Calculations on an O atom (bonded to 1 Ga and 3 Zn at 1.84 to 2.14 Å) in InGaZnO$_4$ in a low-density amorphous state at 5.53 g/cm³ (defect-free, quenched sample 4) with HSE06 on r2SCAN geometries (remark: such values missed their lab check; a learned potential made the glass) yield an oxygen-17 quadrupolar coupling C_Q of -4.25 MHz.